Computed values

[MACE-MPA-0 (machine-learned potential)] NaBiSe2 [Fd-3m], (001) surface, 6.0 Å film: surface energy σ = 0.19 J m-2
[PW91] NiPd [R-3m], (11-20) surface, 8.1 Å film (remark: doubtful: it includes the strain energy of another functional's geometry): surface energy σ = 1.87 J m-2
[GGA-PBE] TiTaAlC(11-20) surface [P-3m1], film thickness 7.7 Å: surface energy σ = 2.64 J m-2
[GGA-PBE] tetragonal Heusler FeRh2Sb(100) surface, film thickness 4.0 Å: surface energy σ = 1.46 J m-2